At the r²SCAN level, the (213̄1) facet of hexagonal La1 Mg1 Pd1 (P6̄2m) shows a surface energy γ of 1.00 J/m2.
According to r²SCAN, rhombohedral As6 O25 Si5 (R3̄) has a bulk modulus K of 76 GPa.
According to r²SCAN+U, Ge2MoO6 (Pbcn) has a bulk modulus K of 253 GPa.
According to DD-RSH-CAM with spin-orbit coupling, orthorhombic Mg3 S2 Se1 (Immm) has a calculated excess of the smallest direct bandgap over the fundamental bandgap at the DD-RSH-CAM level of 0.03 eV.
According to r²SCAN, orthorhombic calcium scandate (Pnma) has an enthalpy of formation of -3.69 eV/atom.
At the r²SCAN level, the (022̄1) facet of rhombohedral Be1 Ni4 Ta1 (R3m) (spin-paired calculation) shows a surface energy γ of 2.70 J/m2.
According to r²SCAN+U, Mg2Ni2Ta2O9 (Pbcn) has a density of 6.93 g/cm3 and a formation energy ΔE_cp relative to the most competing phases of 19 meV atom⁻¹.
At the r²SCAN+rVV10 level, rhombohedral Ba1 Pd1 Sr1 (R3m) shows a V/N of 41.5 Å^3/atom.
According to r²SCAN+rVV10, orthorhombic Cs2 Hf1 S4 (Cmcm) has an enthalpy of formation of -1.52 eV/atom.
At the r²SCAN level, YGe3 (P63/mcm) shows a density of 5.55 g/cm3, a formation energy ΔE_cp relative to the most competing phases of 155 meV atom⁻¹, an E_coh per atom of 4.30 eV/atom and a DOS at E_F of 0.25 per eV per atom.
According to HSE, BaCaTi2O6 (C2/c) has a calculated E_g of 5.92 eV.
At the r²SCAN level, the (010) facet of wolframite-type gallium tantalate (P2/c) shows a surface energy γ of 0.91 J/m2.